First-principles data

We ran r²SCAN+rVV10 on the (0001) surface of Ba2Pt (R-3m) and found that its vacuum work function is 2.62 eV.
When ZnTiN2 (Pmc21) is calculated with r²SCAN+rVV10, the calculated density is 4.95 g/cm^3 and the cohesive energy (E_coh) is 5.15 eV atom⁻¹.
We ran our DFT code (PBE) on Rh3Ru/Ru(0001) at −1.2% strain and found that its normalized first moment of the d-projected DOS is -2.18 eV, its minimum energy change for swapping with a second-layer atom is 0.43 eV, its overpotential for oxygen electroreduction is 1.43 V and its overpotential η of hydrogen evolution is 0.24 V.
We ran RPBE on the (010) surface of ScNiAl2 (Cmcm) and found that its E_ads(N) from RPBE is -1.66 eV.
When PaSiSe (No. 139) is calculated with r2SCAN meta-GGA (remark: the magnetic order is undecided), the maximum on-site magnetic moment is 0.13 μB, the Js is 0.03 T, the spin polarization ratio at the Fermi energy (absolute value) is 19 % and the energetic preference for ferromagnetism over the lowest-lying alternative ordering is 1 meV per magnetic atom.
We ran r²SCAN+rVV10 on half-Heusler TiIrAs and found that its formation energy from the elements is -0.95 eV atom⁻¹.
When the (001) surface of Y2AlGe (Amm2) is calculated with DFT (PBE), the surface energy γ is 0.90 J m⁻².
When Ca2(CN2)Cl2 (No. 12) is calculated with r2SCAN meta-GGA, the magnetic moment is 0.00 μ_B/atom.
When RhF3 (No. 167) is calculated with an optimally tuned hybrid (PBE-based, with a spin-orbit correction), the offset of the lowest direct gap above the band gap, calculated with the optimally tuned hybrid is 0.10 eV.
We ran r²SCAN+rVV10, averaged at 300 K on rhombohedral perovskite BiAlO3 and found that its average hole effective mass is 2.32 m0.
We ran VASP (PBEsol) on CuScO2 doped to 10^17.45 cm⁻³ with magnesium, grown at 490 °C in 10^0 bar of hydrogen with anion and copper shares of 0.42 and 0 respectively, and subsequently annealed at 490 °C (remark: hydrogen from H2 or its compound with the anion, whichever gives it the lower chemical potential) and found that its acceptor binding energy is 0.256 eV.
We ran VASP (PBEsol) on the 4H polytype of SiC containing 10^18.8 Al atoms/cm³ and 10^17.2 Sn atoms/cm³ as dopants after growth at 1950 °C in a 10^−1 bar hydrogen ambient with anion share 0.4 (remark: hydrogen from H2 or its compound with the anion, whichever gives it the lower chemical potential) and found that its log₁₀ of the free-hole density nh in cm⁻³ is 18.08, its log10(compensating charge concentration [cm^-3]) is 14.84 and its chemical-potential supersaturation is 0.305 eV.
We ran r2SCAN meta-GGA on NaTaF6 (No. 148) and found that its formation energy from the elements is -3.47 eV atom⁻¹.
We ran HSE06 hybrid DFT on FrSbO3 (R-3) and found that its calculated Eg^dir is 4.16 eV.
When the (10-12) surface of AlB2-type MgB2 (P6/mmm) is calculated with DFT (PBE), the surface energy γ is 1.86 J m⁻².
When RbNaO2 (No. 194) is calculated with r2SCAN meta-GGA, the formation energy from the elements is -1.15 eV atom⁻¹.
When ErPO4 (No. 141) is calculated with r2SCAN meta-GGA, the calculated density is 6.25 g/cm^3 and the energy above the convex hull of competing phases is -183 meV/atom.
We ran PBEsol rigid separation on the ZrN/1.9 nm HfO2/0.7 nm SiO2 gate stack with 3 N in the O layer and 4 Ga in the contact atomic layer and found that its ideal work of adhesion is 5.22 J m⁻².
When the MoC-gated HfO2/SiO2 stack (t_HfO2 = 2.2 nm, t_SiO2 = 1 nm) with 2 cap-plane La and 4 contact-plane Ti atoms is calculated with DFT (PBE), the ideal work of adhesion is 5.35 J m⁻².
We ran r²SCAN+rVV10 on Si(HPO3)2 (No. 147) and found that its EST (hole) is 0.63 eV and its self-trapped hole level depth is 2.05 eV.
When silver on the (110) surface of germanium is calculated with DFT (PBEsol), the log10 of the mid-gap state density is 14.65 per eV and cm², the ideal work of adhesion is 1.73 J m⁻² and the slope parameter S is 0.085.
We ran r2SCAN meta-GGA on interstitial H in Gd2(CN2)3 (C2/m) and found that its interstitial hydrogen binding energy is -1.65 eV, its V(host + one H atom) − V(host) is 1.7 Å^3 and its change in total magnetic moment of the cell on adding one H atom is 0.02 μB.
When Au in the Rh matrix at +0.3 GPa and a temperature of 150 °C is calculated with VASP (PBE) (remark: positive pressure is hydrostatic tension), the solute–vacancy binding energy is 0.172 eV, the activation energy for vacancy–solute exchange is 1.14 eV, the solute relaxation volume is 3.67 Å^3 and the common logarithm of the diffusion constant of the solute in cm²/sec is -40.65.
We ran r²SCAN+rVV10 on Mo4CdB4 (P-4m2) and found that its atomic volume is 11.4 Å3/atom.